Computed values

At the RPA@r2SCAN level, Ru3GaGe2 in #187 shows an energy per atom referenced to the P6/mmm-ordered phase with 60% unlike pairs of 100.8 meV per atom.